Computed values

crystal; symmetry; system; functional; remark; result; measured
Mn5FeAl2; P-4m2; -; r²SCAN+rVV10; -; "largest atomic moment 3.54 μB; magnetisation 0.19 T; size of the spin polarisation at Fermi level 4 %; lead of parallel spins over the best other order -177 meV per magnetic atom"; -
LiHS·H₂O; Pmn2₁; -; optB86b-vdW; -; net magnetic moment 0.00 μB per atom; -
AgVF₇ (silver vanadium fluoride); Cmcm; -; r²SCAN+U; -; formation energy -2.14 eV per atom; -
Bi₂NiMnO₆ (bismuth nickel manganese oxide); R3̄; -; r²SCAN+U; -; volume 11.8 Å³ per atom; -
intermetallic YZn₂; Imma; -; DFT (PBE); -; bulk modulus 66 GPa; -
intermetallic TiNiGa; P6₃/mmc; non-spin-polarized; DFT (r2SCAN); -; calculated band gap 0.00 eV; -
RbSiB; C2/m; -; DFT (PBEsol); -; formation energy 0.25 eV per atom; -
CsCr₅Te₈ (cesium chromium telluride); C2/m; -; DFT (r2SCAN); -; "density 5.94 g/cm³; cohesive energy 3.18 eV/atom; states at Fermi level 0.19 per eV per atom"; -
ordered AsSe₀.₅S₀.₅; Pc; -; HSE06 with spin-orbit coupling; -; calculated band gap 1.22 eV; -
Y₂NbReN₆ (yttrium niobium rhenium nitride); Pc; -; DFT (r2SCAN); -; volume 12.2 Å³ per atom; -
intermetallic La₃SmAl₂; Pmc2₁; -; DFT (r2SCAN); -; volume 30.2 Å³ per atom; -
ScICl₃; C2/m; -; hybrid DFT (HSE06); -; calculated band gap 1.79 eV; -
LiDyF4; I41/a; -; hybrid DFT (HSE06); 4f levels left out; calculated least direct gap 10.37 eV; -
CaNi₂Si₂ (calcium nickel silicide); I4/mmm; -; DFT (r2SCAN); -; formation energy -0.65 eV per atom; -
MgAl2SiAs4; Cmc21; -; DFT (r2SCAN); -; volume 23.2 Å³ per atom; -
ZnHfN2; I-42d; -; DFT (r2SCAN); -; volume 13.4 Å³ per atom; -
Ca₂MgBr₆ (calcium magnesium bromide); P3̄1m; -; r²SCAN+rVV10; -; formation energy -2.09 eV per atom; -
Ca₂CuFeO₄ (calcium copper iron oxide); Imma; -; r²SCAN+rVV10; -; formation energy -2.16 eV per atom; -
Li5Ca3MnN6; P31m; -; derived from the RPA on formation and cohesion (on PBEsol's orbitals); -; formation energy per N atom by the RPA -1.57 eV; -
Ba4FeO5; Pmmm; -; r²SCAN+U; -; "largest atomic moment 3.39 μB; magnetisation 0.00 T; lead of parallel spins over the best other order -89 meV per magnetic atom"; -
CoFeSe₄ (cobalt iron selenide); P2₁/c; -; r²SCAN+rVV10; -; "density 7.31 g/cm³; energy above competing phases 29 meV/atom; cohesive energy 3.78 eV/atom; states at Fermi level 0.30 per eV per atom"; -
TlAlTe2; I4/mcm; -; DFT (r2SCAN); -; "density 6.31 g/cm³; cohesive energy 3.12 eV/atom"; -
K4BaU3O12; Im-3m; -; DFT (r2SCAN); -; net magnetic moment 0.00 μB per atom; -
orthorhombic SrTcO₃; -; -; DFT (PBE); -; "largest atomic moment 1.28 μB; magnetisation 0.00 T; lead of parallel spins over the best other order -260 meV per magnetic atom"; ordered moment = 2.13 μB (orthorhombic perovskite, for Tc, 4 K)
CaFeO₃ (calcium iron oxide); Pnma; -; DFT (PBE); -; "density 4.48 g/cm³; energy above competing phases 4 meV/atom; cohesive energy 5.24 eV/atom; states at Fermi level 0.27 per eV per atom"; -
Cs₃Se₂S; P6̄2m; -; r²SCAN+rVV10; -; calculated band gap 1.22 eV; -
CsRb₂Ag₃Sb₂ (cesium rubidium silver antimonide); R3̄m; non-spin-polarized; DFT (r2SCAN); -; "density 5.18 g/cm³; cohesive energy 2.42 eV/atom"; -
Li₂Ni₃RuO₈ (lithium nickel ruthenium oxide); C2/m; -; r²SCAN+U; -; "density 5.01 g/cm³; states at Fermi level 0.019 per eV per atom"; -
Cr(OH)₂; C2/m; start: HSE06; DFT (HSE06); -; band gap of the HSE06 run from which G0W0 starts 3.18 eV; -
KSrRu₂O₆ (potassium strontium ruthenium oxide); I4/mmm; -; DFT (r2SCAN); the magnetic order is undecided; "largest atomic moment 1.32 μB; magnetisation 0.48 T; size of the spin polarisation at Fermi level 89 %; lead of parallel spins over the best other order 2 meV per magnetic atom"; -
Si2I2Br3; P-1; -; r²SCAN+D4; -; calculated band gap 2.60 eV; -
intermetallic NaScPt₂Cd₄; P4/mmm; -; DFT (r2SCAN); -; volume 18.5 Å³ per atom; -